amorphous In-Zn oxide (In:Zn = 1:2), O atom (bonded to 3 In and 1 Zn; to 3 In and 2 Zn without the defect; 3.13 Å from the defect) at an O vacancy (charge 0; the missing O was bonded to 2 In and 2 Zn; nearest metals Zn at 2.1 Å, Zn at 2.2 Å, In at 2.3 Å, In at 2.6 Å and Zn at 3.3 Å) / r2SCAN (remark: such values missed their lab check; a learned potential made the glass) / quadrupole coupling C_Q of ¹⁷O: -1.47 MHz / field-gradient asymmetry η: 0.49
orthorhombic titanium disilicide (Fddd, no. 70), vacancy-mediated Bi diffusion, on Si's site, paired with a vacancy of Si, axes a < b < c / r2SCAN / Bader charge of Bi (in the lowest state): -0.40 e / magnetic moment of Bi (in the lowest state): 0 μB / relaxation volume (in the lowest state): 12.4 Å³ / shortest Bi-Ti distance (in the lowest state): 2.62 Å / shortest Bi-Si distance (in the lowest state): 2.79 Å